First-principles data

compound, case, theory, remark, grafting energy per additional molecule between grafting densities of 2.60 and 3.04 nm⁻² (negative = favourable) [eV], grafting energy per additional molecule between grafting densities of 3.04 and 3.64 nm⁻² (negative = favourable) [eV]
clean Cu(111), "ordered monolayer of the alkyne C12H5F17 (R-C≡CH → RCC* + ½ H2, R = 1H,1H,2H,2H-perfluorodecyl)", BEEF-vdW on rev-vdW-DF2 geometries, "not checked against measurements; a small difference, which magnifies errors", -0.8, -1.3